Calculated properties

CrHf2In(110) surface [P4/mmm], 9.2 Å thick | HSE | density of states within about 0.2 eV of the Fermi level 0.950 states/eV per atom
Zr2Ru3NiSi2Ge [Amm2] | HSE (remark: doubtful: the cell and its end members may not have kept one structure) | energy of mixing from Zr2Ru3NiSi3 and Zr2Ru3NiGe3 in the Amm2 structure 24.98 meV/atom
Li2Se2Sr(11-20) surface [P-3m1], 8.6 Å thick | TPSS | ionization potential 4.80 eV
MoN4WZn2 [P-6m2] | HISS | calculated band gap 1.20 eV
Ni4Sb2Y(001) surface [P42/mnm], 10.0 Å thick | HSE | calculated band gap 0.00 eV
CaHSbZn(11-20) surface [R-3m], 8.6 Å thick | HSE | distance between the film's outermost nuclei 7.152 Å | shortest distance between two atoms 1.672 Å
Ba6Mg7 [R-3m], indium substitutional on magnesium (3-fold site), 1/14 substitution | GGA-PBEsol | substitution energy -0.72 eV
Cd4FeOSe4(100) surface [I-4], 18.1 Å thick | r2SCAN+rVV10 (remark: doubtful: it includes the strain energy of another functional's geometry) | surface energy 0.77 J/m²
Sc8RuPtPd4Zn2 [C2/m] | vdW-DF-cx | calculated band gap 0.00 eV
Al6CrHf [P4/mmm], neutral missing chromium atom, 32 atoms per supercell | r²SCAN | density of states within about 0.4 eV of the Fermi level 0.298 states/eV per atom | spin polarisation near the Fermi level -18.54 % | net spin moment of the cell 5.452 μB | largest spin moment on one atom 2.755 μB
As3GaIr4La2 [P-4m2], neutral missing iridium atom (site 3 of 3), 30 atoms per supercell | GGA-PBEsol | density of states within about 0.4 eV of the Fermi level 0.533 states/eV per atom
L12 Ni3Si | DFT-LDA | density of states within about 0.4 eV of the Fermi level 0.640 states/eV per atom